{"compound": "interstitial Rh atom in organosilicate glass (SiCOH) with 25% CH₂ bridges", "system": "charge +3, Fermi level at mid-gap, mean over cells' lowest sites", "method": "DFT (r2SCAN)", "remark": "not checked against measurements; the glass is a bond-switching model", "solution energy referenced to bulk Rh [eV]": 11.00, "incorporation energy relative to an isolated Rh atom [eV]": 5.59}
{"compound": "amorphous In-Zn oxide (In:Zn = 1:1)", "system": "O atom (bonded to 3 In and 1 Zn; 3.93 Å from the defect) at an O vacancy with one H 3.6 Å away (charge -1; as H on metal; the missing O was bonded to 1 In and 3 Zn; the metals nearest to the vacant site are In at 2.0 Å, Zn at 2.1 Å, In at 2.4 Å, In at 2.6 Å and Zn at 3.1 Å)", "method": "LAK on r2SCAN geometries", "remark": "such values missed their lab check; a learned potential made the glass; it may ionize in a larger cell; metals trap two of the electrons, and in HSE06 such forms are almost never as stable as charge +1", "¹⁷O quadrupole coupling C_Q (eQV_zz/h) [MHz]": -1.68}
{"compound": "Mo(110) with no preadsorbed species", "system": "band of the symmetric C-H stretch of CH3 bonded to three Mo (one mode per cell) at the reacting site before the step Me* + H* → CH4 (earlier: CH4 dissociates at a bond to H), 1.1 nm² cell", "method": "DFT (PBEsol)", "remark": "such values missed their lab check in r2SCAN+rVV10", "harmonic frequency [cm^-1]": 2626}
{"compound": "the reaction SiCl4* → SiCl3* + Cl* on Ni-terminated δ-Ni2Si(100) (axes b < a < c) precovered with 22.9 Ni per nm²", "system": "1.05 nm² cell", "method": "rev-vdW-DF2", "remark": "the saddle is mainly another motion than the bond's breaking; further bonds break past the saddle", "dTS(Cl-Si), breaking bond [Å]": 2.08, "ν_imag of the transition state (magnitude, slab frozen) [cm^-1]": 62, "net atomic Bader charges summed over the adsorbate in the transition state [e]": -0.09, "change in forward activation energy on including zero-point energy [eV]": -0.02}
{"compound": "amorphous In-Ga-Zn-O (In:Ga:Zn = 2:3:1)", "system": "O atom (bonded to 1 In, 1 Ga and 1 Zn; 2.88 Å from the defect) at an O vacancy holding two H (charge +2; as one H on metal and a hydroxyl; the missing O was bonded to 1 In and 2 Ga; nearest metals Ga at 1.9 Å, In at 2.1 Å, Ga at 2.5 Å, In at 3.1 Å and Ga at 3.5 Å)", "method": "DFT (r2SCAN)", "remark": "such values missed their lab check; a learned potential made the glass", "¹⁷O quadrupole coupling C_Q (eQV_zz/h) [MHz]": 4.40, "EFG tensor asymmetry": 0.19}
{"compound": "ionization of [Sn(C₂H₄NO₂)(OH)₃(H₂O)] in water to its conjugate base [Sn(C₂H₄NO₂)(OH)₄]⁻ and H⁺", "system": "ligand, in any protonation state: glycinate", "method": "r2SCAN-D4/SMD//B3LYP-D4 with 12 explicit outer waters", "remark": "the same calculation in ωB97M-V/SMD missed its lab check; the method's mean absolute error on like measurements is 2.6 log units", "negative base-10 logarithm of the acid dissociation constant at 25 °C": 3.4}
{"compound": "bare RuAl(110) surface", "system": "ordered monolayer of the alkyne C14H26 (R-C≡CH → RCC* + ½ H2, R = dodecyl), 3.19 molecules per nm², 2 per cell", "method": "rev-vdW-DF2", "remark": "not checked against measurements; r2SCAN+rVV10's magnetism here may be an artefact", "reaction energy per molecule relative to the uncoated surface and gas-phase molecules (negative = favorable) [eV]": -3.08, "energy change per unit area on reaction of the gas with the uncoated surface (negative if energy is released) [eV/nm²]": -9.8, "substrate work function before coating [eV]": 4.97}
{"compound": "bond-breaking attack by aqueous HF, with H₃O⁺ present, on the Zr–O bond of the Zr-silicate model cluster ZrF₃–OSi(OH)₃", "system": "3 further explicit waters, etchant at 1 mol/L, its parts already together, a path on which the metal first binds the new group", "method": "LC-ωPBE-D3(BJ)/SMD//B3LYP-D4", "remark": "this method missed its lab check; in ωB97M-V/SMD it lies below a neighboring minimum, so is no barrier from that side; includes the metal's uptake of water; the metal may hold too few waters; forms with a further bridge, which can be much lower, were left out", "relative Gibbs energy of TS2 (hydrogen transfer, 25 °C, separated reactants as zero) [kJ mol⁻¹]": -12.8}
{"compound": "the aqueous cleavage of the Ge-Si bond of Ge(SiH3)(OH)F-SiH3 (a cluster model of SiGe) by OH⁻", "system": "3 further explicit waters, etchant at 1 mol/L, associative path", "method": "B3LYP-D4/C-PCM", "remark": "this method missed its lab check; ωB97M-V's barriers for Ge and SiGe are far above those from measured etch rates", "ΔG at 25 °C from the lower to the upper of the two points defining the ωB97M-V barrier [kJ mol⁻¹]": 91.9}
{"compound": "interstitial O near the interface of amorphous Al2O3 on amorphous In3GaZn2O8", "system": "2.5 Å into the amorphous In3GaZn2O8 from interface 2, bonded to 1 Ga + 2 In + 1 Zn at charge +1, bonded to 3 In + 1 Zn at charge -2, Fermi level at the VBM of amorphous In3GaZn2O8, against O2 molecules", "method": "DFT (r2SCAN)", "remark": "one site in one model; not checked against measurements", "defect formation energy E_f for q = 0 [eV]": 0.98, "defect formation energy E_f for q = -2 [eV]": 3.03}
{"compound": "alpha-Al2O3", "space_group": "R-3c", "system": "N on O's site next to Zr on Al's site, charge +1, spin 1/2, about C1 symmetry, nucleus: Zr with 5 O at 1.97 to 2.17 Å and 1 N at 2.18 Å, part of the defect, 2.18 Å from the atom with the most spin", "method": "PBEsol on HSE06 geometries", "remark": "the isotropic part lacks core polarization", "⁹¹Zr dipolar hyperfine term T (A∥ = a_iso + 2T) [MHz]": -12.2}
{"compound": "polar Pca2₁ Hf₀.₅Zr₀.₅O₂ with cation-site fractions of 6.25% Al and 6.25% Ta", "system": "clamped to the polar phase's (001) plane at -2% biaxial strain, in its own lowest orientation, one quasi-random Hf14Zr14Al2Ta2O64 cell", "method": "DFT (LDA)", "remark": "not checked against measurements", "smallest of the three pseudocubic lattice parameters [Å]": 4.859, "intermediate edge length of the pseudocubic cell [Å]": 5.089, "longest pseudocubic lattice parameter [Å]": 5.205}
{"compound": "AlH(CH3) adsorbed on Al/Sc-terminated Al3Sc(111) precovered with 2.5 (MeCp) per nm²", "system": "2.03 nm² cell", "method": "rev-vdW-DF2", "remark": "the surface itself rearranges; may include a further rebuilding of the surface", "closest Al(ads)–Sc(surf) contact [Å]": 2.68, "shortest aluminum-aluminum bond from adsorbate to surface [Å]": 2.73, "closest H(ads)–Sc(surf) contact [Å]": 2.00, "aluminum–carbon bond length in the adsorbate [Å]": 1.98, "carbon–hydrogen bond length in the adsorbate [Å]": 1.10, "aluminum–hydrogen bond length in the adsorbate [Å]": 1.68}
{"compound": "second transition state in the aqueous cleavage of the Si-O bond of SiH(CH3)2-OSiH3 (a cluster model of a silylated oxide or low-k film) by OH⁻", "system": "3 further explicit waters, etchant at 1 mol/L, associative path; at this point: Si-O breaks", "method": "B3LYP-D4/C-PCM", "r(Si–O_leaving) [Å]": 2.421, "imaginary frequency magnitude [cm^-1]": 96}
{"compound": "O vacancy near the interface of amorphous Al₂O₃ on bixbyite In₂O₃(001)", "system": "7.2 Å into the bixbyite In2O3 from interface 2, at a site bonded to 4 In, Fermi level at the VBM of bixbyite In2O3, against O2 molecules", "method": "HISS", "remark": "one site in one model; not checked against measurements", "defect formation energy E_f for q = +2 [eV]": -2.38, "defect formation energy E_f for q = +1 [eV]": 1.09, "defect formation energy E_f for q = 0 [eV]": 4.56}
{"compound": "Ga-Zn-O in the amorphous phase (Ga:Zn at. ratio 5:1)", "system": "Ga atom (bonded to 5 O at 1.86 to 2.04 Å), defect-free, quenched sample 3", "method": "HSE06 on r2SCAN geometries", "remark": "such values missed their lab check; a learned potential made the glass", "⁷¹Ga quadrupole coupling constant (C_Q) [MHz]": 19.0}
{"compound": "Ge(100)-(2×1) with one OH and one H coadsorbed on each dimer in a non-alternating arrangement along the row", "system": "Zr atom (in Cl3Zr; bonded to 3 Cl, and to 2 O of the surface) of reacted ZrCl4 (split into Cl3HOZr (with OH from the slab, on O) and Cl (on Ge)), coverage 0.78 per nm²", "method": "HSE06 ΔSCF on r2SCAN+rVV10 geometries", "remark": "not checked against measurements; other products may be lower; less sure, as electrons probably drifted into a level that the hole pulls down; less sure for a transition metal in a compound", "Zr 3d5/2 binding energy shift relative to Zr bonded to 4 Cl in gas-phase ZrCl₄ [eV]": -2.46}
{"compound": "S-site-doped 2H-WS₂ (P63/mmc) with an atomic ratio Te/(S + Te) of 1% (3.7×10²⁰ cm⁻³)", "system": "bulk layered crystal, periodic array of neutral dopants, at the undoped r2SCAN+rVV10 lattice", "method": "r2SCAN+rVV10", "remark": "not checked against measurements", "average relative change in lattice parameter for an unconstrained cell [%]": 0.201, "lattice strain parallel to c on releasing the cell constraint [%]": 0.421, "basal-plane strain upon cell relaxation [%]": 0.091, "linear lattice strain per unit dopant concentration [Å³]": 5.46, "calculated lattice-strain component of ΔEg upon doping [eV]": 0.021}
{"compound": "rhombohedral LaAlO3", "space_group": "R-3c", "system": "interstitial P, in the lowest form on its migration path", "method": "DFT (PBEsol)", "remark": "rough, as the host's stress is far from linear; depends on the cell's size; a rival form or path lies close; not checked against measurements", "charge-state -1 relaxation volume, Fermi level pinned to the valence band edge [Å³]": 29.0, "relaxation volume ΔV_rel of the -1 charge state, Fermi energy at the conduction band edge [Å³]": 30.2}
{"compound": "amorphous In-Ga-Zn-O (In:Ga:Zn = 5:1:6)", "system": "Zn atom (neighbours O at 1.90, 1.95, 1.99 and 2.09 Å; nearest metal Zn at 2.89 Å; 2.65 Å from the defect) at interstitial H (charge +1; as a hydroxyl; nearest metals Zn at 2.5 Å, Zn at 2.5 Å, Zn at 2.5 Å, Zn at 2.6 Å and Zn at 2.8 Å)", "method": "LAK ΔSCF on r2SCAN geometries", "remark": "not checked against measurements; a learned potential made the glass; includes a lasting rearrangement of the glass; without the cell's charged background, about 0.2 eV higher per unit of positive charge", "ΔBE(Zn 2p) relative to the Zn mean in the defect-free film [eV]": 0.00}
{"compound": "cubic Al₈SbAs₇", "space_group": "F4̄3m, cubic", "system": "iron in an interstitial position, an ordered alloy", "method": "hybrid DFT (HSE06)", "remark": "a lower state may be missing; less sure for a partly filled d or f shell; this method missed its lab check", "(0/+) defect level above the top of the valence band [eV]": 1.65, "(0/+) defect level below the bottom of the conduction band [eV]": 0.01}
{"compound": "bare (111)-oriented gold surface", "system": "ordered monolayer of the thiol C11H22S (R-SH → RS* + ½ H2, R = undec-10-enyl), 5.49 molecules per nm², 2 per cell", "method": "BEEF-vdW on rev-vdW-DF2 geometries", "remark": "this kind of calculation missed its lab check; without the metal adatoms that real thiolates bind; such changes were mostly too negative; without the herringbone reconstruction", "work function change upon coating [eV]": -0.91}
{"compound": "rock-salt magnesium monoxide", "system": "boron-boron pair (B_Mg–B_Mg), charge -1, spin 1/2, about C2v symmetry, nucleus: B with 2 O at 1.44 to 1.50 Å, 1 B at 1.55 Å and 1 Mg at 2.39 Å, part of the defect and with the most spin, mean of 2 alike", "method": "hybrid DFT (HSE06)", "CQ(¹¹B) [MHz]": -2.55, "asymmetry parameter of the electric-field-gradient (EFG) tensor": 0.12, "N↑ − N↓ in the atom's Voronoi cell [electrons]": 0.319, "net s-electron spin within the atom's projector augmented-wave sphere [electrons]": 0.009, "p-projected spin magnetization within the atom's PAW sphere [electrons]": 0.192}
{"compound": "otherwise clean GaAs(111)A-2×2", "system": "reaction AsH3(g) + Cl* → AsH2* + HCl(g) (exchange with a surface group; the molecule's H atom bonds to the surface group's Cl atom, and the rest of the molecule stays on the surface) at a surface Ga atom, a neighbouring As bears H, 1.66 nm² cell", "method": "r2SCAN+rVV10", "d(H–Cl) at the TS (bond formed) [Å]": 1.50, "transition-state interatomic distance of the As–H bond broken in the reaction [Å]": 2.05, "transition-state interatomic distance of the Ga–Cl bond broken in the reaction [Å]": 2.46, "lower bound on the imaginary vibrational wavenumber of the transition state [cm^-1]": 462}
{"compound": "gas-phase dissociative electron attachment e⁻ + HfCl2(OMe)2 → HfCl2(OMe)⁻ + OCH3", "method": "CCSD(T)//ωB97X-D3(BJ)", "remark": "not checked against measurements", "thermochemical threshold Eth(0 K) [eV]": 4.27}
{"compound": "Ga-Zn-O in the amorphous phase (Ga:Zn at. ratio 1:1)", "system": "O atom (bonded to 2 Ga and 1 Zn; 3.07 Å from the defect) at an O vacancy (charge 0; the missing O was bonded to 2 Ga and 1 Zn; nearest metals Ga at 1.2 Å, Ga at 1.7 Å, Zn at 2.7 Å, Ga at 3.1 Å and Zn at 3.3 Å)", "method": "LAK on r2SCAN geometries", "remark": "such values missed their lab check; a learned potential made the glass", "¹⁷O quadrupole coupling C_Q (eQV_zz/h) [MHz]": 4.42}
{"compound": "amorphous In-Ga oxide (In:Ga = 1:2)", "system": "O atom (neighbours Ga at 1.84 Å (which has 4 O), Ga at 1.91 Å (5 O), Ga at 1.93 Å (3 O); 2.57 Å from the defect) at an O vacancy with one H 2.4 Å away (charge 0; as H on metal; the missing O was bonded to 2 In and 1 Ga; the metals nearest to the vacant site are Ga at 1.7 Å, In at 2.0 Å, In at 2.6 Å, In at 3.1 Å and Ga at 3.5 Å)", "method": "LAK on r2SCAN geometries", "remark": "not checked against measurements; a learned potential made the glass; this form is never the stable one in HSE06", "isotropic ¹⁷O hyperfine constant a_iso [MHz]": -63.2, "oxygen-17 principal hyperfine parameter A of smallest magnitude [MHz]": -53.4, "intermediate-magnitude principal component of the oxygen-17 hyperfine interaction [MHz]": -53.6, "largest-magnitude principal component of the oxygen-17 hyperfine interaction [MHz]": -82.6}
{"compound": "4-atom Sn cluster on the Rh(111) surface", "system": "lowest form found, unreacted with the surface", "method": "r2SCAN+rVV10", "remark": "this method missed its lab check; the program warned about an electronic state; the slab's magnetism may be an artefact", "Eb/n relative to isolated adatoms (positive = attractive) [eV]": 0.08, "single-atom removal energy, referenced to an isolated adatom on the surface [eV]": 0.12, "per-atom atomization energy of the supported cluster, to free atoms and the bare surface [eV]": 5.01, "ΔE of fission into supported clusters of size 2 and 2 [eV]": 0.12}
{"compound": "interstitially incorporated La in amorphous ZrO₂", "system": "charge +3, mean over cells", "method": "r2SCAN+rVV10 on r2SCAN geometries", "remark": "not checked against measurements; a learned potential made the glass; a lower path may be missing", "overall barrier to travel 10 Å from the most stable position [eV]": 6.05}
{"compound": "Mo-site-doped 2H-MoTe₂ (P63/mmc) with an atomic ratio Ta/(Mo + Ta) of 4.17% (5.4×10²⁰ cm⁻³)", "system": "bulk layered crystal, periodic array of neutral dopants, at the undoped r2SCAN+rVV10 lattice, no spin-orbit coupling", "method": "LAK on r2SCAN+rVV10 geometries", "remark": "the same calculation in HSE06 missed its lab check; the sampled k-points may miss some valleys", "Drude effective mass of the pure host with as many valence-band holes on a homogeneous negative background [mₑ]": 1.18, "unscreened free-carrier plasma energy of the dopant-free host under p-type jellium doping to the same carrier concentration [eV]": 0.794}
{"compound": "Al(C2H5)Cl2 adsorbed on Al-terminated NiAl(100)", "method": "rev-vdW-DF2", "remark": "this method missed its lab check on binding energies", "adsorption free energy in the harmonic approximation at 200 °C and 10 Pa [eV]": -1.26, "adsorption free energy in the harmonic approximation at 300 °C and 10 Pa [eV]": -0.99, "adsorption free energy in the harmonic approximation at 400 °C and 10 Pa [eV]": -0.72}
{"compound": "monoclinic zirconium(IV) oxide", "system": "scandium-vacancy pair (Sc_Zr–V_O), in its lowest form at each charge", "method": "DFT (r2SCAN)", "remark": "its two charges lie on unlike sites or axes; not checked against measurements", "(0/+) defect level above the top of the valence band [eV]": 3.21, "dε(+1/0)/dP, referenced to the VBM [meV/GPa]": 2, "pressure coefficient of EC − ε(+1/0) [meV/GPa]": -1}